Computed values

Calculations on the NH2⁺ + Co dissociation channel of gaseous Co(NH2)⁺ with ωB97M-V//ωB97X-D3(BJ) (remark: not checked against measurements) yield a dissociation energy at 0 K of 6.78 eV.